According to HSE06 on r²SCAN geometries, an O atom (bonded to 2 Ga and 1 Zn; 2.98 Å from the defect) at an O vacancy holding two H (charge +2; as one H on metal and a hydroxyl; the missing O was bonded to 3 Ga; nearest metals Ga at 1.6 Å, Ga at 2.0 Å, Ga at 2.7 Å, Ga at 3.4 Å and Ga at 3.4 Å) in amorphous GaZnO_x (Ga/Zn = 2/1) (remark: such values missed their lab check; a learned potential made the glass; includes a lasting rearrangement of the glass) has a ¹⁷O quadrupolar coupling constant C_Q of 6.54 MHz.
At the PBEsol level, Zr incorporated on the Ti sublattice in titanium silicide TiSi2 in Fddd (with a the shortest axis and c the longest) (remark: not checked against measurements) shows a relative formation energy of Zr (most stable site = 0) under extreme Ti-rich conditions, at which a native defect forms at no energy cost of 0.00 eV, a relative formation energy of Zr (most stable site = 0) under extreme Si-rich conditions, at which a native defect forms at no energy cost of 0.00 eV and a relative formation energy of Zr (most stable site = 0) at chemical potentials midway between the two limits of 0.00 eV.
According to ωB97M-V/SMD//B3LYP-D4, the intermediate minimum on the reaction profile for Si–O scission by HF2⁻ in the water-solvated SiO2 model cluster Si(OH)3-OSi(OH)3 (4 further explicit waters, etchant at 1 mol/L, associative path; at this point: adduct) has a Wiberg bond index of the Si–O bond to the leaving group of 0.67, an IAO charge on the central Si atom of 1.91 e, an IAO charge on the leaving O of -1.03 e and a Si-F Wiberg bond order (new bond) of 0.46.
At the HSE06 at r²SCAN's lattice level, a pair made of an In vacancy and N incorporated on the O sublattice in bixbyite In2O3 in Ia-3 (charge +2, C1 symmetry, local vibrational mode: the 3rd highest of 3 found about its light atoms) (remark: its lab check passed, but had no case like this; the defect has a further local mode, which wasn't calculated) shows a harmonic wavenumber ν̃ of 839 1/cm.
According to transition-state theory on r²SCAN+rVV10, tetrakis(dimethylamido)hafnium adsorbed on a full inhibitor layer of iodoethane (bound by EtI → C2H4* + I* + ½ H2; 2.5 per nm²) on clean Ru(0001) surface (1.57 nm² cell, gas at 10 Pa) (remark: not checked against measurements; with estimated vibrations) has a log10 of the fractional coverage of physisorbed or chemisorbed intact molecules in equilibrium with the gas at 250 °C, not counting reactions of -6.4.
At the CCSD(T)//ωB97X-D3(BJ) level, the gas-phase ion-pair formation e⁻ + InH3(SMe2) → InH3⁻ + Me2S⁺ + e⁻ (remark: not checked against measurements) shows a 0 K thermochemical threshold energy of 8.75 eV.
According to HSE06 on r²SCAN+rVV10 geometries, a free-standing (101) film of 4 cation layers cut from polar orthorhombic (Pca21) Hf0.5Zr0.5O2 (polar axis c, Hf and Zr in alternate planes, with 1 × (F⁻ added on the positive face and O replaced by F on the negative face) per 37 Å² cell) (remark: not checked against measurements; the k-mesh can miss a band edge) has an ionization energy (IE) of the surface toward which the polarization points of 7.73 eV, an ionization potential of the negatively polarized surface of 8.69 eV, an EA (positive polar face) of 2.37 eV, an E_vac − E_CBM at the negative polar face of 3.33 eV and a calculated band gap (counting any surface states) of 5.36 eV.
At the scalar-relativistic MP2 level, a pair of neutral Li and Si atoms in vacuum (lowest electronic state found, relative to the separate atoms) (remark: not checked against measurements) shows a pair potential V(r) at r = 1.2 Å of 8.619 eV, a pair potential V(r) at r = 1.3 Å of 6.283 eV, a pair potential V(r) at r = 1.4 Å of 4.468 eV, a pair potential V(r) at r = 1.5 Å of 2.668 eV, a pair potential V(r) at r = 1.6 Å of 1.283 eV and a pair potential V(r) at r = 1.8 Å of -0.501 eV.
At the HSE06 on r²SCAN geometries level, a Ga atom (bonded to 4 O at 1.83 to 1.90 Å) in low-density a-InGaZnO4 (ρ = 4.75 g/cm³) (defect-free, quenched sample 4) (remark: such values missed their lab check; a learned potential made the glass) shows a ⁷¹Ga NMR quadrupolar coupling parameter C_Q of 20.1 MHz.
According to CCSD(T)//PBE0-D3(BJ), the gas-phase reaction CH2F2 → CHF2 + H (remark: not checked against measurements) has a heat of reaction, ΔH, at 298 K of 425.2 kJ mol⁻¹.
According to harmonic transition-state theory on optB88-vdW//rev-vdW-DF2, the reaction Ir(MeCp)(cod)* + O* → Ir(cyclo[CCH2CH2CHCHCH2CH2CH])(MeCp)* + OH* on Ir(211) (cod: 1,5-cyclooctadiene) (remark: the same calculation in rev-vdW-DF2 missed its lab check on barriers) has a log10 of the forward rate constant in site⁻¹ s⁻¹ at 200 °C and unit coverages of -5.0, a log10 of the forward rate constant in site⁻¹ s⁻¹ at 300 °C and unit coverages of -2.0, a log10 of the forward rate constant in site⁻¹ s⁻¹ at 400 °C and unit coverages of 0.1 and a 300 °C reverse rate constant per site at unit coverages, log10(k/s⁻¹) of -11.9.
At the r²SCAN+rVV10 level, a free-standing (101) film of 8 cation layers cut from polar orthorhombic (Pca21) HfO2 (polar axis c, with 1 × (Cl⁻ added on the positive face and H⁺ added on the negative face) per 36 Å² cell) (remark: not checked against measurements) shows a mean bond length of Cl bound to 1 cation (at the polarization's positive face) of 2.41 Å, a mean Bader charge of Cl bound to 1 cation (at the polarization's positive face) of -0.70 e, an average M–O_2c bond length on the positive polar face of 2.00 Å, a mean Bader partial charge on oxygen atoms bridging 2 cations at the face toward which the polarization points of -1.27 e, an average M–O_3c bond length on the positive polar face of 2.12 Å and a mean Bader partial charge on oxygen atoms bridging 3 cations at the face toward which the polarization points of -1.31 e.
According to ωB97M-V/SMD//B3LYP-D4, the first transition state in the aqueous cleavage of the Si-H bond of Si(OSiH3)3-H (a cluster model of silicon's native oxide) by water (helped by F⁻) (3 further explicit waters, etchant at 1 mol/L, associative path; at this point: Si-O forms and H transfer) has a Wiberg bond index of the Si–H bond to the leaving group of 0.83, an IAO charge on the central Si atom of 1.61 e, an IAO charge on the leaving H of -0.21 e and a WBI(Si–O, forming) of 0.38.
At the transition-state theory on HSE06-D3(BJ)//r²SCAN+rVV10 level, the reaction [C4H9O3P]H* + Hf(NMe2)4 → [C4H9O3P]Hf(NMe2)3* + HNMe2 (Hf(NMe2)4 = tetrakis(dimethylamido)hafnium) at a full inhibitor layer of butylphosphonic acid (bound by BuPO3H2 + OH* → PC4H10O3* + H2O; 3.4 per nm²) on a-SiO2 (4.1 OH/nm²) (1.45 nm² cell, gas at 10 Pa) (remark: not checked against measurements; a chelated product may be lower; one patch of a glass that a learned potential made; the slab has a lower form; with estimated vibrations) shows an Arrhenius-form activation energy for release of the gaseous product from the surface at 250 °C of 0.41 eV and a log10 k_des (k_des in s⁻¹) for the gaseous product at 250 °C of 12.9.
At the r²SCAN+rVV10 level, the anatase modification of TiO2 ((101) film at -0.5% biaxial strain, space group C2/m) (remark: not checked against measurements) shows a strain energy E_strain relative to the zero-stress cell of 1.5 meV per formula unit and an average in-plane normal stress (positive in tension) of -1.5 GPa.
At the PBEsol on rescaled r²SCAN geometries level, cleavage along a (111) plane decorated with H interstitials in Ge in Fd-3m (14.31 H per nm² or 2 per primitive cell of the plane, neutral cell, cut between atomic planes 2.46 Å apart) (remark: not checked against measurements; the guests by themselves already part the crystal) shows a change in relaxed ideal work of fracture per H atom (energy at the new surface minus that in the bulk, negative if embrittling) of -1.04 eV, a relaxed (W_sep − W_sep,pure)/W_sep,pure of -98.8 % and a relaxed cleavage energy (sum over both faces) of 0.029 J/m2.
According to PBEsol on r²SCAN geometries, migration of the Ag interstitial in Ta in Im-3m (remark: the same calculation in r2SCAN missed its lab check) has an energy of the highest transition state relative to the substitutional impurity of 4.89 eV.
According to RPBE-D3//r²SCAN+rVV10, AlCl3 on a clean Si(111) slab with a (2×2) adatom–rest-atom structure (coverage 0.65 per nm², intact) (remark: the same calculation in r2SCAN+rVV10 missed its lab check) has an adsorption energy with respect to 1/2 Al2Cl6(g) of -1.19 eV.
At the r²SCAN+rVV10 level, an MFM capacitor at 0 V (ferroelectric: tetragonal P4mm KNbO3 (001), both electrodes: Pt (001)) (17 cation planes thick, ending in NbO2, fcc Pt strained to fit the film, abrupt single-domain model) (remark: the same calculation in HSE06 missed its lab check; sensitive to the k-mesh; carriers spilled into the film in r2SCAN+rVV10, so barriers and fields reflect a pinned band edge, not the interface) shows an n-type Schottky barrier with polarisation pointing away from the interface of 0.05 eV, an electron Schottky barrier height with polarization pointing toward the interface of -0.48 eV, a p-type Schottky barrier with polarisation pointing away from the interface of 1.93 eV and a p-type Schottky barrier with polarisation pointing towards the interface of 2.45 eV.
According to r²SCAN-D4/SMD//B3LYP-D4, the aqueous oxidation of the Ga-As bond of Ga(OH)2(H2O)-AsH2 (a cluster model of GaAs) by H2O2 (1 further explicit water, etchant at 1 mol/L, multistep oxidation) (remark: this method missed its lab check; the change with temperature is unreliable; B3LYP-D4 and ωB97M-V disagree, so the saddle may be misplaced; the metal has fewer neighbors than in many solids, so may react far more easily than its film; the metal may hold too few waters; ωB97M-V's barriers on metals are below measured ones) has a base-10 logarithm of the per-bond Eyring rate in s⁻¹ at 80 °C and an etchant concentration of 1 mol L⁻¹ of 3.0.
According to HSE06 on r²SCAN geometries, an In atom (bonded to 6 O; to 5 O without the defect; 3.07 Å from the defect) at interstitial H (charge -1; as a hydroxyl; nearest metals Zn at 2.1 Å, In at 2.4 Å, Zn at 2.5 Å, Zn at 2.6 Å and Zn at 2.9 Å) in amorphous oxide with a metal composition of In:Ga:Zn = 5:1:6 (remark: such values missed their lab check, which had only other elements; a learned potential made the glass; the structure isn't a minimum in HSE06; it may ionize in a larger cell; metals trap two of the electrons, and in HSE06 such forms are almost never as stable as charge +1; includes a lasting rearrangement of the glass) has a quadrupole coupling constant C_Q of ¹¹⁵In of 114 MHz.
According to rev-vdW-DF2, CH3N(CH2)CH2 on Al-terminated RuAl(100) (remark: this method missed its lab check) has a formation energy relative to CH4(g), NH3(g) and H2(g) of 2.10 eV.
At the optB88-vdW//r²SCAN+rVV10 level, the reaction C3H9OSi* + H2 → C3H10OSi + H* at a full inhibitor layer of chlorotrimethylsilane (bound by SiMe3Cl + H* → SiC3H9* + HCl; 2.7 per nm²) on a-Al2O3 (7.2 OH/nm²) (1.11 nm² cell) (remark: r2SCAN+rVV10 missed its lab check on layers' densities and losses; one patch of a glass that a learned potential made; the slab has a lower form) shows an Ea from the adsorbed state of 1.84 eV and a transition-state energy relative to the separated reactants of 1.74 eV.
According to ωB97M-V/SMD//B3LYP-D4, the Si–N scission reaction between F⁻ and a water-solvated silicon nitride cluster (Si(OH)3-NH2) (4 further explicit waters, etchant at 1 mol/L, associative path) (remark: this method missed its lab check; ωB97M-V's Si-N barriers are far below those from measured etch rates) has a gas-phase electronic energy component of the Gibbs free energy of activation at 25 °C of -95.9 kJ mol⁻¹, a solvation contribution to the Gibbs free energy of activation (implicit solvent, 25 °C) of 63.5 kJ mol⁻¹, a ΔZPE‡ at 25 °C of 12.0 kJ mol⁻¹, a thermal enthalpy correction to ΔG‡ (excluding ZPE) at 25 °C of -7.8 kJ mol⁻¹ and an activation entropy term −TΔS‡ at 25 °C of 68.7 kJ mol⁻¹.
According to PBEsol + Boltzmann transport with a constant mean free path, RhSn2 in Cmce (r2SCAN structure, axes b < c < a) (remark: the same calculation in r2SCAN missed its lab check; so anisotropic that a polycrystal's value can lie far from the mean) has an apparent carrier conc. n_Hall at 295 K (from magnitude of avg. RH) of 1.11 ×10²² cm⁻³ and a carrier Hall mobility normalised to a mean free path of 1 nm at 295 K of 2.55 cm²/(V s).
According to RPBE//r²SCAN+rVV10, the reaction SiH2Cl* → SiH2* + Cl* (decomposition of an adsorbed fragment; the group's Cl moves to a surface Si atom that is three or more bonds from its site, and its Si atom bonds to a surface Si atom that is two bonds from its site) at the two atoms of one dimer (Si-SiH2Cl and Si-Cl) on otherwise clean Si(001)-2×1, with one Ge atom just under the site (2.36 nm² cell) (remark: not checked against measurements) has an energy of reaction to the product, lowest-energy site found of -0.72 eV.
At the r²SCAN+rVV10//rev-vdW-DF2 level, MoBr on Mo/N-terminated β-Mo2N(001) (remark: the same calculation in rev-vdW-DF2 missed its lab check) shows a formation energy relative to Mo(s), HBr(g) and H2(g) of -0.51 eV.
At the DD-r²SCAN level, a vacancy of O next to a vacancy of O in ZrSiO4 in I41/amd (in its lowest form at each charge) (remark: not checked against measurements) shows a trace of the relaxation volume tensor for q = +1, EF at the VBM of -2.6 Å³ and a relaxation volume in charge state +1 with the Fermi level at the conduction band minimum of 1.7 Å³.
According to r²SCAN+rVV10, a free-standing (101) film of 8 cation layers cut from polar orthorhombic (Pca21) ZrO2 (polar axis c, with 1 H2O taken up on each face and 1 × (H⁺ taken off on the positive face and H⁺ added on the negative face) per 37 Å² cell) (remark: not checked against measurements) has a mean Bader charge of the cations in cation layer 7 from the face the polarization points toward of 2.69 e and a mean Bader charge of the cations in cation layer 8 from the face the polarization points toward of 2.65 e.
At the RPBE + Boltzmann transport with electron-phonon scattering level, Tl in P63/mmc (remark: the phonons aren't converged) shows an electrical resistivity due to phonon scattering at 295 K, current along a of 31.6 micro-ohm cm, an electron-phonon resistivity at 295 K along [001] of 20.7 micro-ohm cm, a phonon-limited electrical resistivity at 295 K from the direction-averaged conductivity of 26.9 micro-ohm cm and a carrier mean free path of the electrons at 295 K, as the ρλ product over the electron-phonon resistivity of 4.68 nm.
At the r²SCAN+rVV10 level, an individual W adatom on the (110) face of tungsten shows a nearest-neighbour distance to W at the saddle point for the most facile hop of 2.39 Å, a height h at the TS of the most favorable hop, above the top atom of the clean surface of 1.88 Å, a Bader partial charge at the lowest-barrier hop's transition state of -0.16 e and an unsigned Hirshfeld spin moment of the adatom in the transition state for the easiest hop of 0.00 μB.
According to r²SCAN+rVV10, Hf0.5Zr0.5O2 in the tetragonal P42/nmc structure with Ca replacing 3.12% of the cations, charge-balanced by vacancies on 1.56% of the O sites (clamped to the polar phase's (111) plane at -3% biaxial strain, in its own lowest orientation, one quasi-random Zr16Hf15CaO63 cell) (remark: this method missed its lab check; the tetragonal cell is distorted, and is tetragonal only on average) has an energy relative to the polar o-phase (Pca2_1) film of -23.9 meV per formula unit.